DFT results

Q: What does r²SCAN+SOC give for Pd4AuIn (#12) (at 3 gigapascals)?
A: The volume is 15.7 Å³ per atom.

Task: estimate the optB88-vdW result for HfZrSe2Te2 (P-3m1) (-0.5% biaxial strain in the (0001) plane).
Answer: volume 28.4 Å³ per atom

Task: estimate the SG4 result for CdMg3S4 (#25).
Answer: volume 23.0 Å³ per atom

Q: What does r²SCAN+D3(BJ)-ATM give for MgAlGaO4 (#74)?
A: The volume is 9.8 Å³ per atom.

Q: What does GFN1-xTB (tight binding) give for GaAl2As3 (I-4m2) (-1% uniaxial strain along [001])?
A: The volume is 22.4 Å³ per atom.

Q: What does DFT-PBEsol give for HfTaB2 (#38)?
A: The volume is 11.8 Å³ per atom.

Q: What does PET-OMat-S+D3(BJ) (machine-learned potential) give for BeZn3S3Se (#160)?
A: The volume is 18.7 Å³ per atom.

Task: estimate the DFT-r2SCAN result for TlCu3S2 (#164).
Answer: volume 23.1 Å³ per atom

Q: What does EAM (force field) give for TaPtAl (F-43m) (-3.6% uniaxial strain along [110])?
A: The volume is 19.1 Å³ per atom.

Q: What does DFT-HSE06 give for Cs2AcLaSeS3 (#6)?
A: The volume is 34.8 Å³ per atom.

Q: What does GFN1-xTB (tight binding) give for Nb7Au (P4/mmm) (at 8 GPa)?
A: The volume is 16.9 Å³ per atom.

Task: estimate the DFT-r2SCAN result for Ni5Si (#12) (remark: doubtful).
Answer: volume 10.4 Å³ per atom